Computed values

wurtzite aluminium nitride (P6$_{3}$mc, no. 186), Li–C complex (Li$_{Al}$–C$_{N}$), charge 0, spin 1/2, about Cs symmetry, nucleus: N with 4 Al at 1.88 to 1.92 Å, 3.3 Å from the atom with the most spin, mean of 2 alike by PBEsol on HSE06 geometries (remark: this charge is never the stable one) => ¹⁴N isotropic hyperfine coupling constant 3.37 MHz, ¹⁴N dipolar HFCC A$_{dip}$ (A∥ = A$_{iso}$ + 2A_dip) 1.93 MHz, local spin population from Voronoi analysis 0.036 electrons
single S atom adsorbed on Mo(100) by transition-state theory on r2SCAN+rVV10 with PBEsol's prefactor (remark: this method missed its lab check on barriers; the slab's magnetism may be an artefact) => surface-diffusion hop rate per path, lowest-barrier direction, 25 °C 7.1e-05 s⁻¹, surface-diffusion hop rate per path, lowest-barrier direction, 100 °C 0.18 s⁻¹, surface-diffusion hop rate per path, lowest-barrier direction, 250 °C 1400 s⁻¹, surface-diffusion hop rate per path, lowest-barrier direction, 400 °C 190000 s⁻¹
reaction Ti(CH3)2Cp2* → Ti(CH2)(CH3)Cp2* + H* on Si-terminated C54-TiSi2(111) precovered with 13.2 H per nm², 1.82 nm² cell by RPBE//rev-vdW-DF2 (remark: the surface itself rearranges; the layer rearranges into a lower form than its reference; the layer has a lower arrangement that the search missed; the barrier may be too high, as the path starts above the reactants' lowest state; counts from the reactant's rearranged layer; the top may be too high, as its layer is in a higher form than the reactant's; the search may have missed a lower arrangement of the layer; may include a further rebuilding of the surface; only an estimate, as no saddle converged; the reactant is unbound in this method, so this means little) => activation energy from the adsorbed reactant 2.24 eV
reaction Ru(C6H6)(tmm)* → Ru(CH2C(CH)CH2)(C6H6)* + H* on Ru(0001) precovered with 10.1 H per nm², 1.59 nm² cell, tmm: trimethylenemethane by rev-vdW-DF2 (remark: the search may have missed a lower arrangement of the layer) => C-H separation at the saddle point for the dissociating bond 1.55 Å, absolute value of the transition-state imaginary frequency, frozen slab 812 1/cm, transition-state net Bader charge of the adsorbate -0.08 e, ZPVE correction to the forward barrier height -0.16 eV
unsupported 8-cation-layer HfO$_{2}$ (011) slab cleaved from the centrosymmetric orthorhombic Pbcn phase, indexed on a 4.9 × 5.7 × 5.2 Å cell, with 2 H2O taken up on each face per 38 Å² cell by r2SCAN+rVV10 (remark: not checked against measurements; sensitive to the arrangement of H) => interlayer relaxation between cation layers 7 and 8 relative to the bulk (numbered from the surface with the higher vacuum level) -3.1 %
monoclinic zirconium(IV) oxide, vacancy–Nb complex (V$_{O}$–Nb$_{Zr}$), charge +2, spin 1/2, on the O site with 3 Zr at a mean 2.09 Å, about C1 symmetry, nucleus: Nb with 6 O at 1.93 to 2.24 Å, part of the defect and with the most spin by PBEsol on HSE06 geometries => local spin population from Voronoi analysis 0.582 electrons
In on Si's site near the interface of amorphous SiO2 on amorphous InGaZnO4, 5.8 Å into the amorphous SiO2 from interface 2, at a site bonded to 4 O by HISS (remark: one site in one model; shallow levels aren't counted) => stable charge state q at E$_{F}$ = E$_{V}$ (amorphous InGaZnO$_{4}$) 2 e, stable charge state with the Fermi level at the conduction band minimum of a-InGaZnO$_{4}$ -1 e
reaction Ni(iPr-amd)2* → Ni(iPr-amd)* + iPr-amd* on Al/Ni-terminated NiAl(110) precovered with 4.9 C2H5 per nm², 1.64 nm² cell, iPr-amd: N,N'-diisopropylacetamidinate by optB88-vdW//rev-vdW-DF2 (remark: the same calculation in rev-vdW-DF2 missed its lab check on clean surfaces' barriers; the barrier may be too high, as the path starts above the reactants' lowest state) => activation energy from the adsorbed reactant 3.10 eV, transition-state energy referenced to the vapor-phase reactant 1.75 eV
amorphous In-Ga-O with In:Ga = 1:1, O atom (neighbours Ga at 1.85 Å (which has 4 O), In at 2.15 Å (5 O), In at 2.22 Å (6 O), In at 2.23 Å (5 O); 1.47 Å from the defect) at an O vacancy (charge +2; the missing O was bonded to 3 In and 1 Ga; nearest metals In at 2.0 Å, In at 2.1 Å, Ga at 2.3 Å, In at 2.5 Å and Ga at 3.3 Å), 1 eV broadening, energy scale calibrated to ZnO's measured peak by r2SCAN with a full core hole (remark: such values missed their lab check; a learned potential made the glass) => O K-edge XANES onset energy at σ = 0.25 Mb 532.06 eV, O K-edge XAS centroid (528–548 eV) 538.81 eV, energy position of peak 1 of 3 in the O K-edge X-ray absorption near-edge structure 533.7 eV, O K-edge NEXAFS peak energy (2nd peak out of 3) 539.3 eV, energy of the 3rd of 3 peaks in the O K-edge XAS spectrum 543.9 eV
orthorhombic Mo$_{2}$C (molybdenum hemicarbide) (Pbcn, no. 60), Mn replacing Mo by PBEsol on r2SCAN geometries (remark: not checked against measurements) => Mn impurity formation energy, referenced to bulk Mn and bulk Mo 0.60 eV
CdTe (F-43m), in uniaxial strain normal to (110), lateral lattice held by r2SCAN (remark: not checked against measurements; in r2SCAN an instability sets in before the peak) => ideal strength under uniaxial strain (first maximum of the true stress) 6.88 GPa, ε$_{eng}$ at peak tensile stress 21 %, ratio of theoretical strength to longitudinal modulus 0.109
amorphous In-Zn oxide (In:Zn = 5:1), In atom (bonded to 5 O; 3.80 Å from the defect) at an O vacancy (charge +2; the missing O was bonded to 3 In; nearest metals In at 2.2 Å, In at 2.4 Å, In at 2.7 Å, Zn at 2.9 Å and In at 3.4 Å) by r2SCAN (remark: such values missed their lab check, which had only other elements; a learned potential made the glass) => ¹¹⁵In NQCC (C_Q) 120 MHz, asymmetry η$_{Q}$ of the quadrupole coupling tensor 0.41
reconstructed OH-terminated amorphous SiO$_{2}$ after substitution of OH by Cl at an areal density of 0.7 nm⁻², recoil ejection of Cl from the surface, kick along the outward normal to the Cl atom, which has 1 Cl-Si bond to the surface and lies 0.81 Å below the highest atom, 1.45 nm² cell at 0 K, one trajectory after a recoil of 6.207 eV by r2SCAN molecular dynamics (remark: a learned potential made the glass) => ΔE$_{pot}$ at 10.3 fs 1.16 eV, ΔE$_{pot}$ at 19.3 fs 2.37 eV, ΔE$_{pot}$ at 32.8 fs 3.71 eV, ΔE$_{pot}$ at 49.3 fs 4.52 eV, ΔE$_{pot}$ at 73.3 fs 5.06 eV, ΔE$_{pot}$ at 104.8 fs 5.15 eV
bare (111)-oriented platinum surface, ordered monolayer of the phosphonic acid C18H39O3P (R-PO(OH)2 → RPO3H* + ½ H2, R = octadecyl), 3.75 molecules per nm², 1 per cell by rev-vdW-DF2 (remark: not checked against measurements) => monolayer formation energy per molecule from the uncoated substrate and the vapor (negative values favorable) -2.30 eV, grafting energy per unit area from the vapour onto the ungrafted surface (negative = favourable) -8.6 eV/nm², substrate work function before coating 5.99 eV
Mg interstitial in a-Ni$_{50}$Zr$_{50}$, relaxed from the largest voids, mean over sites by r2SCAN (remark: not checked against measurements; a learned potential made the glass) => E$_{sol}$ vs. bulk Mg 0.59 eV, saddle-point energy of the lowest-barrier hop relative to bulk Mg 1.77 eV
Ru(CH3C(CH)C(CH2)CH3) adsorbed on Ru/Si-terminated CsCl-type RuSi(110) precovered with 14.4 Si per nm², 0.97 nm² cell by rev-vdW-DF2 (remark: this method missed its lab check on clean surfaces; the surface itself rearranges; an adsorbed state may be short-lived) => formation energy, ΔE$_{form}$, using solid Ru, CH$_{4}$ gas and H$_{2}$ gas as references 4.56 eV
hexagonal Ti$_{3}$SiC$_{2}$ (titanium carbosilicide) (P6$_{3}$/mmc, no. 194), bound H–vacancy pair, with the vacancy on the Ti site,, the lowest of the inequivalent Ti sites by RPBE on rescaled r2SCAN geometries (remark: not checked against measurements; the lone vacancy reconstructs, with one Si atom moved from its own site to a site of Ti) => log₁₀(N$_{vac}$/N$_{host}$) for a trapped H fraction of 0.5 at T = 100 °C -15.5, log₁₀(N$_{vac}$/N$_{host}$) for a trapped H fraction of 0.5 at T = 400 °C -8.6, log₁₀(N$_{vac}$/N$_{host}$) for a trapped H fraction of 0.5 at T = 800 °C -5.3
interstitial O near the interface of amorphous HfO2 on amorphous In3GaZn2O8, 0.3 Å into the amorphous In3GaZn2O8 from interface 2, bonded to 1 Hf + 1 In + 1 O at charge 0, bonded to 2 Hf + 1 In at charge -2, Fermi level at the VBM of amorphous In3GaZn2O8, against O2 molecules by r2SCAN (remark: one site in one model; not converged with the cell's size; its depth differs with its charge; not checked against measurements) => formation energy, charge state -1 2.45 eV
2H-MoS2 (P63/mmc) with Re on 4.17% of the Mo sites (7.7×10²⁰ cm⁻³), bulk layered crystal, periodic array of neutral dopants, at the undoped r2SCAN+rVV10 lattice, no spin-orbit coupling by r2SCAN on r2SCAN+rVV10 geometries (remark: not checked against measurements) => relative band velocity at E$_{F}$ (doped/undoped, with the dopant-array band-folding correction) 1.01, unfolded spectral weight at the Fermi level 89 %, relative Re weight in the band's Fermi-surface states 3.1 %, wavefunction weight of the undoped band on the replaced atom at k$_{F}$ 2.9 %
HNMe2 adsorbed on bare 4H-SiC(11-20), coverage 0.93 per nm², intact by rev-vdW-DF2//r2SCAN+rVV10 (remark: the same calculation in r2SCAN+rVV10 missed its lab check) => binding energy to the surface (negative if bound) -2.20 eV
ordered Hf$_{0.5}$Zr$_{0.5}$O$_{2}$ (Pc, no. 7), vacancy–Sr complex (V$_{O}$–Sr$_{Hf}$), polar orthorhombic phase, Hf and Zr in alternate (001) planes, charge -1, spin 1/2, on the O site with 2 Hf and 1 Zr at a mean 2.11 Å, about C1 symmetry, nucleus: O with 2 Hf at 2.12 to 2.24 Å and 2 Zr at 2.15 to 2.21 Å, 2.21 Å from the atom with the most spin by HSE06 => ¹⁷O principal hyperfine coupling constant (smallest in magnitude) -10.4 MHz, ¹⁷O HFC principal value A$_{ii}$ (second largest in magnitude) -10.5 MHz, ¹⁷O HFC principal value A$_{ii}$ (greatest in magnitude) -15.0 MHz, core correction A$_{1c}$ to the ¹⁷O Fermi-contact hyperfine coupling 0.84 MHz
amorphous Ga-Zn oxide (Ga:Zn = 2:1), Ga atom (bonded to 4 O; 3.35 Å from the defect) at interstitial H (charge -1; as a hydroxyl; nearest metals Zn at 2.3 Å, Ga at 2.4 Å, Ga at 2.5 Å, Zn at 2.6 Å and Ga at 3.3 Å) by HSE06 on r2SCAN geometries (remark: such values missed their lab check; a learned potential made the glass; it may ionize in a larger cell; metals trap two of the electrons) => ⁷¹Ga quadrupole coupling C_Q (eQV_zz/h) -15.0 MHz
amorphous Ga-Zn-O with Ga:Zn = 1:2, Zn atom (bonded to 4 O at 1.93 to 2.13 Å), defect-free, quenched sample 4 by r2SCAN with semicore states (remark: such values missed their lab check; a learned potential made the glass) => C_Q (e²qQ/h) of ⁶⁷Zn 17.0 MHz
amorphous In-Zn-O with In:Zn = 2:1, O atom (bonded to 2 In and 1 Zn; to 3 In and 1 Zn without the defect; 1.90 Å from the defect) at an O vacancy holding one H (charge +1; as H on metal; the missing O was bonded to 3 In and 1 Zn; nearest metals In at 2.3 Å, In at 2.4 Å, In at 2.4 Å, Zn at 2.7 Å and In at 2.9 Å) by HSE06 on r2SCAN geometries (remark: such values missed their lab check; a learned potential made the glass; the structure isn't a minimum in HSE06; includes a lasting rearrangement of the glass) => electric quadrupole coupling constant C_Q of the O-17 nucleus 5.62 MHz